Computed values

| Formula | Symmetry | Case | Functional | Remark | f-projected spin magnetization within the atom's PAW sphere [electrons] |
|---|---|---|---|---|---|
| HfO2 | Pca21 | F on O's site next to Sr on Hf's site, charge 0, spin 1/2, on the O site with 3 Hf at a mean 2.10 Å, about C1 symmetry, nucleus: Sr with 7 O at 2.31 to 3.04 Å and 1 F at 2.44 Å, part of the defect, 2.33 Å from the atom with the most spin | HSE06 hybrid DFT | this charge is never the stable one; the electron may be partly the host's own | 0.003 |